[rev-vdW-DF2//r2SCAN+rVV10] β-ZrF₄ (100) facet, ligand transfer F* + HI → I* + HF, which hands I to a top Zr atom (originally bonded to 6 F), in-plane supercell area: 1.54 nm2 (remark: not checked against measurements): E_ads before reaction (negative = bound) = -0.43 eV, ΔE_rxn (separated reactants → separated products) = 0.41 eV, reaction energy from the separated reactants to the adsorbed products, before desorption = 0.04 eV, desorption energy of the volatile product = 0.37 eV
[LDA] perovskite-structured CaHfO₃, film with 0% equibiaxial strain in the (001) plane, P21/m symmetry, axes apc ≤ bpc, monodomain, cell fully clamped, 0 K (remark: not checked against measurements; functionals give different space groups): large-signal out-of-plane permittivity over ±1 MV/cm = 23.9, out-of-plane induced polarization at 1 MV/cm = 2.03 μC/cm2, stored energy density at an out-of-plane field of 1 MV/cm = 1.02 J/cm³
[r2SCAN+rVV10] amorphous SiO₂ surface with OH at an areal density of 4.1 nm⁻², C atom (in a molecule with no bond to the surface; bonded to 3 H and C; one of 3 alike) of intact adsorbed dicobalt hexacarbonyl tert-butylacetylene, areal coverage of 0.69 per square nanometer (remark: one small patch, and a learned potential made the glass; the surface is metastable, as it has a lower form): bond distance R(C–H) = 1.09 angstrom, bond distance R(C–C) = 1.54 angstrom, height above the topmost non-hydrogen atom of the adsorbate-free surface = -1.1 angstrom
[r2SCAN-D4//ωB97X-D3(BJ)] the gas-phase dissociative electron attachment e⁻ + H2CN → HCN + H⁻, parent molecule: methaniminyl radical (remark: not checked against measurements): 0 K thermochemical limit for the reaction = 0.70 eV
[PBEsol ΔSCF on r2SCAN geometries] α-Al₂O₃, As atom occupying an Al lattice site, charge -2, atom: Al with 6 O at 1.85 to 2.23 Å, 2.7 Å from the defect (remark: such values missed their lab check, which had only other elements): Al 2p core-level shift (CLS) referenced to the ideal bulk crystal = -0.76 eV
[a collision-limit estimate on r2SCAN-D4//PBE0-D3(BJ)] gas-phase reaction Cu(hfac)(SMe2) → Cu(hfac) + Me2S, hfac: hexafluoroacetylacetonato (remark: not checked against measurements): log₁₀ of the upper-bound high-pressure-limit rate coefficient in s⁻¹ at 200 °C = -0.7, log₁₀ of the upper-bound high-pressure-limit rate coefficient in s⁻¹ at 300 °C = 2.5, log₁₀ of the upper-bound high-pressure-limit rate coefficient in s⁻¹ at 400 °C = 4.8
[DD-RSH-CAM] alpha-Bi₂Te₃, Cr atom occupying a Bi lattice site (remark: spin-orbit coupling matters here, and is left out; less sure for a partly filled d or f shell; this method missed its lab check): (0/1-) CTL above the VBM = 0.15 eV, (0/1-) CTL below the CBM = 0.55 eV
[rev-vdW-DF2] Al in place of one Rh atom 0.2 Å below the Al/Rh-terminated RhAl(110) surface (remark: this method missed its lab check on pure metals): substitution energy of Al for Rh relative to bulk Al and bulk Rh = 0.99 eV
[r2SCAN-D4/SMD//B3LYP-D4 with no outer waters] aqueous conversion of [TiCl(OH)4]⁻ (trigonal bipyramidal, singlet) to [TiOCl(OH)2]⁻ (tetrahedral, singlet), mass-balanced with liquid-phase water (remark: not checked against measurements): ΔG°(25 °C) = 1.1 kJ mol⁻¹
[PBEsol] β-Ga₂O₃ (C2/m, #12), Ge atom occupying a Ga lattice site, tetrahedral gallium position, defect charge +1: d_Ge–O (3 nearest O) = 1.79 angstrom, harmonic germanium–oxygen stretch constant for the 3 closest oxygen atoms = 18.5 eV/Å², Ge–O distance (4th nearest O atom) = 1.81 angstrom, Ge–O stretching force constant for the 4th nearest O atom = 16.0 eV/Å²
[ωB97M-V//ωB97X-D3(BJ)] gaseous Sc(OH), name: hydroxoscandium: contribution of scandium 3d atomic orbitals to the molecular orbital holding the excess electron in the relaxed anion = 77 %, portion of the geometry-optimised anion's extra-electron orbital falling outside the shells occupied in the free atoms = 23 %, r.m.s. radius of the attached electron's orbital in the geometry-optimised anion = 1.2 angstrom
[harmonic transition-state theory on optB88-vdW//rev-vdW-DF2] the reaction SiH* → H* + Si* on Mo(110) precovered with 10.7 F per nm², 1.12 nm² cell (remark: the same calculation in rev-vdW-DF2 missed its lab check on clean surfaces' barriers; the layer rearranges into a higher form than its reference, and a lower one may exist; the layer has a lower arrangement that the search missed; the saddle is mainly another motion than the bond's breaking): log10 kf(200 °C) in s⁻¹ = 10.3, log10 kf(300 °C) in s⁻¹ = 10.8, log10 kf(400 °C) in s⁻¹ = 11.1, log10 of the reverse rate constant in s⁻¹ at 300 °C, per site at unit coverages = 9.9
[HSE06 on r2SCAN geometries] low-density amorphous structure of InGaZnO₄ at 4.75 grams per cubic centimetre, O atom (bonded to 1 Ga and 2 Zn; 3.26 Å from the defect) at an O vacancy (charge 0; the missing O was bonded to 1 Ga and 2 Zn; nearest metals Ga at 1.5 Å, Zn at 1.7 Å, Zn at 2.8 Å, In at 3.1 Å and Ga at 3.6 Å) (remark: such values missed their lab check; a learned potential made the glass): ¹⁷O quadrupole coupling C_Q (eQV_zz/h) = 4.86 MHz
[ωB97X-D3(BJ)] gaseous Ta(CF3)Cl4⁻, doublet, anion of: tetrachloro(trifluoromethyl)tantalum: minimum Hirshfeld atomic spin population ρs(Cl) = 0.01, highest chlorine atomic spin population (Hirshfeld) = 0.06
[PBEsol + defect scattering theory] AuAl₂ (Fm3̄m, #225), interstitial O (remark: not checked against measurements; spin-orbit coupling would change it): Δρ0/c in the dilute limit = 11.6 μΩ cm per at.%
[RPBE on r2SCAN geometries] substitutional Al on the W site in amorphous Ni₅₅W₄₅, site average (remark: not checked against measurements; a learned potential made the glass; only 1 site gave a value): substitutional formation energy referenced to bulk Al and bulk W = -0.54 eV